First-principles data

Compound & System & Method & Remark & Quadrupole coupling C_Q of ¹⁷O [MHz] \\
\hline
low-density non-crystalline InGaZnO$_4$ (mass density 5.53 g/cm³) & O atom (bonded to 2 In and 1 Ga; to 3 In and 1 Ga without the defect; 2.71 Å from the defect) at an O vacancy holding one H (charge -1; as H on metal; the missing O was bonded to 3 In and 1 Ga; nearest metals Ga at 1.9 Å, In at 2.6 Å, In at 2.7 Å, In at 3.1 Å and Ga at 3.2 Å) & HSE06 on r²SCAN geometries & such values missed their lab check; a learned potential made the glass; metals trap two of the electrons, and in HSE06 such forms are almost never as stable as charge +1; includes a lasting rearrangement of the glass & 5.67 \\